r²SCAN on HSE06 geometries gives the (Zr_Hf–N_O) defect complex in monoclinic hafnium(IV) oxide (P21/c, No. 14) (charge +2, spin 1/2, on the O site with 3 Hf at a mean 2.08 Å, about C1 symmetry, nucleus: Hf with 7 O at 2.03 to 2.26 Å, 3.1 Å from the atom with the most spin) (remark: the isotropic part lacks core polarization) a Hf-177 isotropic HFCC of 26.1 MHz and a ¹⁷⁷Hf dipolar HFC A_dip (A∥ = A_iso + 2A_dip) of 2.58 MHz.

r²SCAN on HSE06 geometries predicts that the (W_Hf–F_O) defect complex in ordered Hf0.5Zr0.5O2 (Pc, No. 7) (polar orthorhombic phase, Hf and Zr in alternate (001) planes, charge 0, spin 3/2, on the O site with 2 Hf and 1 Zr at a mean 2.11 Å, about C1 symmetry, nucleus: Hf with 7 O at 2.04 to 2.23 Å, 3.33 Å from the atom with the most spin) (remark: hardly checked against measurements for such a metal; the isotropic part lacks core polarization) has a Hf-177 isotropic HFCC of 5.20 MHz and a ¹⁷⁷Hf dipolar HFC A_dip (A∥ = A_iso + 2A_dip) of 0.21 MHz.